Calculated properties

At the r²SCAN level, a P_{Si}-Ge_{Si} pair in 4H-SiC (4H polytype, charge +1, Cs symmetry, atom: the defect's P, with 4 C as neighbours) shows an on-site force constant along the stiffest axis (all other atoms fixed) of 31.0 eV/Å², an intermediate principal value of the onsite force-constant tensor Φ_ii (all other atoms clamped) of 30.8 eV/Å² and an on-site IFC (softest axis, other atoms fixed) of 30.5 eV/Å².